## C18F16 in P-1
r2SCAN+rVV10 results
mean C Bader volume: 8.5 Å^3
mean F Bader volume: 15.0 Å^3

## As3P in Pmm2
r²SCAN results
mean As Bader volume: 20.9 Å^3
mean P Bader volume: 20.8 Å^3

## CaSr in Pmmn
r²SCAN results
mean Sr Bader volume: 40.1 Å^3
mean Ca Bader volume: 58.8 Å^3

## Rh3Ir4Pt2 in C2/m
r²SCAN results
mean Rh Bader volume: 13.1 Å^3
mean Ir Bader volume: 14.6 Å^3
mean Pt Bader volume: 15.4 Å^3